DFT results

With harmonic transition-state theory on optB88-vdW//rev-vdW-DF2, we obtain for the H-transfer step from adsorbed CH₃N(C)CH₂CH(CH₃)O to the Ni(111) surface, CH₃N(C)CH₂CH(CH₃)O* → CH₃N(C)CH₂CH(CH₂)O* + H* (remark: the same calculation in rev-vdW-DF2 missed its lab check on barriers) a log10 of the rate constant of the forward reaction in s⁻¹ at 200 °C of 0.3, a log10 of the rate constant of the forward reaction in s⁻¹ at 300 °C of 2.4, a log10 of the rate constant of the forward reaction in s⁻¹ at 400 °C of 4.0 and a log10 of the backward rate constant in site⁻¹ s⁻¹ at 300 °C and unit coverages of 7.2. With LC-ωPBE-D3(BJ)/SMD//B3LYP-D4, we obtain for the aqueous cleavage of the Si-Si bond of Si(OH)-Si under the dimer of a nine-atom cage cut from Si(100) and capped with H (a cluster model of silicon) by OH⁻ (3 further explicit waters, etchant at 1 mol/L, associative path) (remark: this method missed its lab check; the change with temperature is unreliable) a common logarithm of the transition-state theory (TST) rate per bond per second in 1 molar etchant at 80 °C of 4.6. Calculations on an isolated neutral Ca–Ga atom pair (ΔE = E_pair − ΣE_atom, lowest electronic state identified) with scalar-relativistic PBE0 (remark: not checked against measurements) yield a potential energy of interaction with the atoms 1.8 Å apart of 5.209 eV, a potential energy of interaction with the atoms 2 Å apart of 2.368 eV, a potential energy of interaction with the atoms 2.2 Å apart of 0.836 eV, a potential energy of interaction with the atoms 2.4 Å apart of 0.088 eV and a potential energy of interaction with the atoms 2.6 Å apart of -0.224 eV. With HISS + transition-state theory with r2SCAN prefactors, we obtain for H interstitial in amorphous In-Ga-Zn-O (In:Ga:Zn = 2:1:1) (remark: a learned potential made the glass; the activation energy is too high, to judge by measurements) a sample-to-sample spread (σ) of the diffusion activation energy Ea, q = +1, over 100–400 °C of 0.22 eV.